First-principles data

compound  space group  case  functional  remark  result
RhFeNi2O6  R3  neutral Ni-on-Rh antisite, 40-atom cell  DFT (PBEsol)  doubtful  total spin moment m_s of the cell 7 Bohr magnetons; max. atomic spin moment m_s 1.419 Bohr magnetons
perovskite cadmium metastannate  -  substitutional vanadium on the Sn site, 1-in-8 replacement  vdW-DF-cx  -  total spin moment m_s of the cell 0.926 Bohr magnetons; max. atomic spin moment m_s 0.875 Bohr magnetons
Bi2Se3O10  C2/c, #15  substitutional Cd on the Bi site, 1-in-4 replacement  r2SCAN meta-GGA  -  total spin moment m_s of the cell 1 Bohr magnetons; max. atomic spin moment m_s 0.224 Bohr magnetons
CrTiHf2N4  I-4m2, #119  neutral missing Cr atom, 32-atom simulation cell  HSE06 hybrid DFT  doubtful  total spin moment m_s of the cell 9.54 Bohr magnetons
Zn3SSe2  P3m1, #156  neutral H in an interstitial position, 36-atom simulation cell  DFT (PBEsol)  doubtful: the moment doesn't fit the electron count, so bands are partly filled on this k-mesh  total spin moment m_s of the cell 0.875 Bohr magnetons; max. atomic spin moment m_s 0.111 Bohr magnetons
AgNCO  Cmcm, #63  substitutional Fe on the Ag site, 1-in-8 replacement  PBEsol+SOC  -  total spin moment m_s of the cell 2.998 Bohr magnetons; max. atomic spin moment m_s 2.909 Bohr magnetons; magnitude of the largest atomic orbital magnetic moment 0.070 Bohr magnetons
InGaSe2  Pmma  Cd substituting for In, 1 in 8  HSE06+D3(BJ)  doubtful  total spin moment m_s of the cell 0.500 Bohr magnetons; max. atomic spin moment m_s 0.086 Bohr magnetons
Be2SrPAs  I4mm, #107  neutral missing Be atom, 25-atom simulation cell  DD-r²SCANH  doubtful  total spin moment m_s of the cell 0.250 Bohr magnetons; max. atomic spin moment m_s 0.037 Bohr magnetons